Hf dopant on the Zr site at the 180° (100) domain wall in orthorhombic Pca2_1 ZrO2, with the tetragonal pattern kept and the polar layers in register, charge 0, defect at (0, 0, 0) of the non-polar parent's cell, one defect per 51 Å² of wall, wall moving with oxygen staying in its cation tetrahedron | LDA on r2SCAN+rVV10 geometries (remark: not checked against measurements; depends on the cell's width) | activation energy for motion of an equal area of pristine domain wall 0.186 eV
gaseous B(NH2), name: amidoboron | ωB97M-V//ωB97X-D3(BJ) | B 2s contribution to the hole orbital after ionisation without geometry relaxation 60 % | B 2p contribution to the hole orbital after ionisation without geometry relaxation 27 % | weight of the vertical-ionisation hole orbital outside the span of the occupied free-atom shells 4 % | hole-orbital RMS radius (vertical ionisation) 1.3 angstrom
α-Al2O3 in No. 167, averaged over directions | PBEsol (partly with r2SCAN force constants) + Boltzmann transport (3- and 4-phonon scattering) (remark: not checked against measurements) | isotopically pure lattice thermal conductivity at 300 K 36.5 W m⁻¹ K⁻¹
2H-MoSe2, substitutional Zn impurity at the Mo site (Zn(Mo)) | HSE06 | no-phonon line energy for hole trapping by the defect in charge state -2 1.11 eV | Franck-Condon shift d_FC for capture of a hole by a center of charge -2 0.06 eV | luminescence peak if a centre of charge -2 captures a hole radiatively 1.05 eV | PL FWHM (300 K, hole capture, initial charge -2) 0.13 eV
the reaction O2* → 2 O* on Al/Sc-terminated Al3Sc(111) | harmonic transition-state theory on optB88-vdW//rev-vdW-DF2 (remark: the same calculation in rev-vdW-DF2 missed its lab check on barriers; it probably has a faster way to split) | log10 of the rate constant of the forward reaction in s⁻¹ at 200 °C 13.0 | log10 of the rate constant of the forward reaction in s⁻¹ at 300 °C 13.0 | log10 of the rate constant of the forward reaction in s⁻¹ at 400 °C 13.0 | log10 k_b (s⁻¹ per site, unit coverages) at 300 °C -35.6 | reactive sticking coefficient at 300 °C (log10) 0.0
interstitial O at the asymmetric 35.4° grain boundary (1 -4 1)/(-11 -4 5) (Σ27) in bcc Mo, site ranked 74 of 87 from the most stable by a learned potential, 0.79 solute atoms per nm² | r2SCAN + Landauer transport (remark: this method missed its lab check on pure metals' clean boundaries) | additional specific resistance due to the solute 0.058 fΩ m² | specific resistance (resistance × area) 1.00 fΩ m² | 1 − T̄ for electrons incident from the (1 -4 1) grain (T̄ = mean transmission probability) 55.3 % | 1 − T̄ for electrons incident from the (-11 -4 5) grain (T̄ = mean transmission probability) 54.7 % | ballistic Landauer conductance per unit area 0.5486 ×10¹⁵ S/m²
gas-phase protolysis Rh(acac)(cod) + CH3OH → Rh(CH3O)(cod) + Hacac, Hacac: acetylacetone (enol), acac: acetylacetonate, cod: 1,5-cyclooctadiene | PBE0-D3(BJ)//ωB97X-D3(BJ) (remark: the same calculation in ωB97M-V missed its lab check on transition metals' reaction enthalpies) | heat of reaction ΔH at 298 K 123.0 kJ mol⁻¹
the reaction WO(CH3)F3* + H* → WOF3* + CH4* on W(110) | r2SCAN+rVV10//rev-vdW-DF2 (remark: this method puts whole depositions too far uphill) | reaction energy at infinite separation of the adsorbed species 0.05 eV
Cl at the (10-11)[1-210] symmetric tilt grain boundary in hcp Ru, substituting for Ru 1.9 Å from the boundary plane, one solute atom per 0.66 nm² | r2SCAN (remark: this method missed its lab check) | segregation energy from substitutional solution in bulk ruthenium (negative when the solute is bound) -0.65 eV
interstitial H in amorphous Ga-Zn-O with an Ga/Zn atomic ratio of 2/1, 168-atom sample no. 1 | HISS + transition-state theory with r2SCAN prefactors (remark: a learned potential made the glass; the activation energy is too high, to judge by measurements; the highest saddle's energy is only estimated) | log₁₀ D_eff (cm² s⁻¹) at 100 °C, accounting for trapping in charge state -1, with the Fermi level at the conduction-band minimum -27.5 | log₁₀ D_eff (cm² s⁻¹) at 200 °C, accounting for trapping in charge state -1, with the Fermi level at the conduction-band minimum -21.7 | log₁₀ D_eff (cm² s⁻¹) at 300 °C, accounting for trapping in charge state -1, with the Fermi level at the conduction-band minimum -17.9 | log₁₀ D_eff (cm² s⁻¹) at 400 °C, accounting for trapping in charge state -1, with the Fermi level at the conduction-band minimum -15.3
clean C54-TiSi2(001), reaction HfCp(NMe2)3 → Hf(NMe2)3* + C5H5* (HfCp(NMe2)3 = (cyclopentadienyl)tris(dimethylamido)hafnium), 1.57 nm² cell, gas at 10 Pa | transition-state theory on optB88-vdW//r2SCAN+rVV10 (remark: r2SCAN+rVV10 missed its lab check on sticking probabilities; a higher saddle may lie on the way; other bonds change too; the adsorbed molecule has a nearly broken bond; the product can fall back, so it assumes a further step that takes 1 s; the slab has a lower form; with estimated vibrations) | log10 of the net rate per site in s⁻¹ at 150 °C, ignoring competing reactions -0.6 | log10 of the net rate per site in s⁻¹ at 250 °C, ignoring competing reactions -0.7 | log10 of the net rate per site in s⁻¹ at 350 °C, ignoring competing reactions -1.1 | log10 of the net rate per site in s⁻¹ at 450 °C, ignoring competing reactions -3.4
rutile (TiO2), substitutional B impurity at the O site (B(O)), in the growth that favours it most, with chemical potentials relative to the elements of -0.83 eV for B and -3.71 eV for O | r2SCAN with HSE06 band edges (remark: an unsure finite-size correction; not checked against measurements) | E_form at the VBM (q = +5) -13.62 eV | formation energy for E_F in the middle of the band gap -5.18 eV
decomposition of adsorbed CHC(O)O to adsorbed CO2 and adsorbed CH on the Rh(211) surface | rev-vdW-DF2 (remark: not checked against measurements) | reaction energy at infinite separation of the adsorbed species -0.66 eV
removal of a neutral CO fragment from FeCl2(CO)3⁺ in vacuum to leave FeCl2(CO)2⁺ | ωB97M-V//ωB97X-D3(BJ) (remark: not checked against measurements; a ground state's spin is unsure) | dissociation energy at 0 K 0.46 eV
amorphous InGaZnO4, In atom (bonded to 6 O; 3.54 Å from the defect) at an O vacancy (charge 0; the missing O was bonded to 2 In, 1 Ga and 1 Zn; nearest metals In at 1.8 Å, Zn at 1.9 Å, Ga at 2.2 Å, In at 2.7 Å and Zn at 3.2 Å) | HSE06 on r2SCAN geometries (remark: such values missed their lab check, which had only other elements; a learned potential made the glass) | C_Q (e²qQ/h) of ¹¹⁵In -245 MHz
Mg-substituted polar orthorhombic Hf0.5Zr0.5O2 with Mg on 3.12% of cation sites and 1.56% of the O sites vacant to compensate it, stress-free, one quasi-random Zr16Hf15MgO63 cell, uniform polarization reversal with the polar and spacer layers swapping roles | HSE06 on r2SCAN+rVV10 geometries (remark: not checked against measurements; may be too low, as this method's own top may lie elsewhere; another path to the same state is lower) | ferroelectric switching barrier 58.3 meV per formula unit